Task: estimate the r2SCAN+rVV10 result for Bi2SnY (P4/mmm).
Answer: states at the Fermi level per eV per atom of its element (Y 4d) 0.61, states at the Fermi level per eV per atom of its element (Sn 5s) 0.051, states at the Fermi level per eV per atom of its element (Sn 5p) 0.40, states at the Fermi level per eV per atom of its element (Bi 6s) 0.041 and states at the Fermi level per eV per atom of its element (Bi 6p) 0.37

Task: estimate the DFT-r2SCAN result for Ni17Zr2 (R-3m).
Answer: states at the Fermi level per eV per atom of its element (Zr 4d) 0.41 and states at the Fermi level per eV per atom of its element (Ni 3d) 0.99